First-principles data

r2SCAN, against HSE06's band edges predicts that nitrogen in an interstitial position in wurtzite cadmium selenide has a donor ionisation energy (EC − ED) of 0.61 eV, an acceptor ionization energy of 1.52 eV and a deepest defect level measured from the nearest band edge of 0.61 eV.
r2SCAN, against HSE06's band edges predicts that zinc in an interstitial position in CaLu2O4 in Pnma has a donor ionisation energy (EC − ED) of 1.36 eV, an acceptor ionization energy of 4.71 eV and a deepest defect level measured from the nearest band edge of 1.36 eV.
a hydrogen-like model (on r2SCAN's band mass) gives silver in an interstitial position in stannite-type Cu2HgSnS4 (remark: a hydrogen-like estimate) a donor ionisation energy (EC − ED) of 0.00 eV and a deepest defect level measured from the nearest band edge of 0.00 eV.
r2SCAN, against HSE06's band edges gives lithium in an interstitial position in rhombohedral BiAlO3 in R3c a donor ionisation energy (EC − ED) of 0.14 eV, an acceptor ionization energy of 4.00 eV and a deepest defect level measured from the nearest band edge of 0.14 eV.
r2SCAN+rVV10, against HSE06's band edges gives cobalt in an interstitial position in Sb2AsS2 in C2/m a donor ionisation energy (EC − ED) of 0.09 eV, an acceptor ionization energy of 0.61 eV and a deepest defect level measured from the nearest band edge of 0.09 eV.
r2SCAN+rVV10, against HSE06's band edges predicts that Ge on Se's site in Ag2In2Se3S in C2 has a donor ionisation energy (EC − ED) of 1.03 eV, an acceptor ionization energy of 0.98 eV and a deepest defect level measured from the nearest band edge of 0.19 eV.
r2SCAN, against HSE06's band edges gives nitrogen in an interstitial position in zinc silicate in I-42d a donor ionisation energy (EC − ED) of 2.76 eV, an acceptor ionization energy of 3.45 eV and a deepest defect level measured from the nearest band edge of 1.98 eV.
r2SCAN+rVV10, against HSE06's band edges gives a tellurium vacancy in Ca5Sb2Te2 in Cmce a donor ionisation energy (EC − ED) of 0.85 eV and a deepest defect level measured from the nearest band edge of 0.40 eV.
r2SCAN, against HSE06's band edges predicts that gold in an interstitial position in SrMg2O3 in Immm has a donor ionisation energy (EC − ED) of 1.34 eV, an acceptor ionization energy of 3.64 eV and a deepest defect level measured from the nearest band edge of 1.34 eV.
a hydrogen-like model (on r2SCAN's band mass) predicts that interstitial Zn in YSc2N3 in P-3m1 (remark: a hydrogen-like estimate) has a donor ionisation energy (EC − ED) of 0.00 eV and a deepest defect level measured from the nearest band edge of 0.00 eV.
r2SCAN+rVV10, against HSE06's band edges predicts that selenium-site phosphorus in Mg4Se3S in R3m has a donor ionisation energy (EC − ED) of 3.11 eV, an acceptor ionization energy of 1.47 eV, a deepest defect level measured from the nearest band edge of 1.47 eV, a photon energy ħω_max at the maximum of the defect emission band of 1.67 eV and a classical capture barrier of 1.24 eV.
r2SCAN, against HSE06's band edges predicts that tungsten-site tantalum in YWN3 in C2/c has a donor ionisation energy (EC − ED) of 2.45 eV, an acceptor ionization energy of 0.92 eV and a deepest defect level measured from the nearest band edge of 0.92 eV.
r2SCAN, against HSE06's band edges predicts that silver in an interstitial position in hexagonal lanthanum oxide in P-3m1 has a donor ionisation energy (EC − ED) of 1.08 eV and a deepest defect level measured from the nearest band edge of 1.08 eV.
r2SCAN, against HSE06's band edges gives tin-site silver in scrutinyite-type tin dioxide a donor ionisation energy (EC − ED) of 1.63 eV, an acceptor ionization energy of 2.03 eV and a deepest defect level measured from the nearest band edge of 1.51 eV.
r2SCAN, against HSE06's band edges gives scandium-site copper in Sc2Ti2O7 in C2/m a donor ionisation energy (EC − ED) of 4.23 eV, a depth of the deepest energy level introduced by copper of 2.02 eV and an acceptor ionization energy of 2.02 eV.
r2SCAN, against HSE06's band edges gives fluorine in an interstitial position in Si2BAs in I-42d a donor ionisation energy (EC − ED) of 0.49 eV, an acceptor ionization energy of 0.14 eV and a deepest defect level measured from the nearest band edge of 0.14 eV.
r2SCAN, against HSE06's band edges gives tungsten-site arsenic in tungsten trioxide in Pbcm a donor ionisation energy (EC − ED) of 1.65 eV, an acceptor ionization energy of 1.25 eV, a deepest defect level measured from the nearest band edge of 1.25 eV, a photon energy ħω_max at the maximum of the defect emission band of 0.58 eV and a classical capture barrier of 0.06 eV.
r2SCAN, against HSE06's band edges gives Mn on Si's site in Hf7SiO16 in P1 a donor ionisation energy (EC − ED) of 5.34 eV, an acceptor ionization energy of 2.63 eV and a deepest defect level measured from the nearest band edge of 2.84 eV.
r2SCAN, against HSE06's band edges gives bromine in an interstitial position in boron carbide in Cm a donor ionisation energy (EC − ED) of 0.64 eV, an acceptor ionization energy of 3.16 eV and a deepest defect level measured from the nearest band edge of 0.64 eV.
r2SCAN, against HSE06's band edges predicts that Ge on S's site in zinc-blende BeS in F-43m has a donor ionisation energy (EC − ED) of 2.17 eV, an acceptor ionization energy of 2.35 eV and a deepest defect level measured from the nearest band edge of 1.92 eV.
r2SCAN+rVV10, against HSE06's band edges gives chlorine in an interstitial position in Ga4SbAs3 in P-43m a donor ionisation energy (EC − ED) of 0.17 eV, an acceptor ionization energy of 0.66 eV and a deepest defect level measured from the nearest band edge of 0.17 eV.
r2SCAN, against HSE06's band edges gives zinc-site cobalt in indium gallium zinc oxide in R3m a donor ionisation energy (EC − ED) of 1.03 eV, a deepest defect level measured from the nearest band edge of 1.03 eV, a photon energy ħω_max at the maximum of the defect emission band of 1.23 eV and a classical capture barrier of 0.50 eV.
r2SCAN, against HSE06's band edges gives tellurium-site chromium in Sr7V4Te12O41 in P-1 a donor ionisation energy (EC − ED) of 2.41 eV, an acceptor ionization energy of 2.27 eV and a deepest defect level measured from the nearest band edge of 1.72 eV.
r2SCAN, against HSE06's band edges predicts that vanadium-site manganese in tetragonal lanthanum vanadate has a donor ionisation energy (EC − ED) of 2.91 eV, an acceptor ionization energy of 3.42 eV, a deepest defect level measured from the nearest band edge of 1.67 eV, a photon energy ħω_max at the maximum of the defect emission band of 2.05 eV and a classical capture barrier of 1.23 eV.
r2SCAN, against HSE06's band edges predicts that vanadium-site hafnium in Zn4V2O9 in P21 has a donor ionisation energy (EC − ED) of 3.09 eV, an acceptor ionization energy of 0.93 eV and a deepest defect level measured from the nearest band edge of 0.93 eV.
r2SCAN+rVV10, against HSE06's band edges predicts that cobalt in an interstitial position in BaSn2S3 in P21/m has a donor ionisation energy (EC − ED) of 0.72 eV, an acceptor ionization energy of 1.27 eV and a deepest defect level measured from the nearest band edge of 0.72 eV.
a hydrogen-like model (on r2SCAN's band mass) predicts that lithium in an interstitial position in Ruddlesden-Popper Ba2ZrO4 in I4/mmm (remark: a hydrogen-like estimate) has a donor ionisation energy (EC − ED) of 0.01 eV and a deepest defect level measured from the nearest band edge of 0.01 eV.
r2SCAN, against HSE06's band edges predicts that argon in an interstitial position in Al2Ge2O7 in C2/c has a donor ionisation energy (EC − ED) of 4.88 eV and a deepest defect level measured from the nearest band edge of 0.74 eV.
r2SCAN, against HSE06's band edges predicts that nitrogen in an interstitial position in wurtzite-stannite Cu2HgGeS4 has a donor ionisation energy (EC − ED) of 0.75 eV, an acceptor ionization energy of 1.12 eV and a deepest defect level measured from the nearest band edge of 0.44 eV.
r2SCAN+rVV10, against HSE06's band edges gives silver in an interstitial position in Sr3PdAs2 in Pnma a donor ionisation energy (EC − ED) of 0.14 eV and a deepest defect level measured from the nearest band edge of 0.14 eV.
r2SCAN, against HSE06's band edges gives lutetium-site gallium in orthorhombic lutetium molybdate a donor ionisation energy (EC − ED) of 4.61 eV and a deepest defect level measured from the nearest band edge of 0.87 eV.
a hydrogen-like model (on r2SCAN's band mass) predicts that copper in an interstitial position in GeSi7 in P-43m (remark: a hydrogen-like estimate) has a donor ionisation energy (EC − ED) of 0.03 eV and a deepest defect level measured from the nearest band edge of 0.03 eV.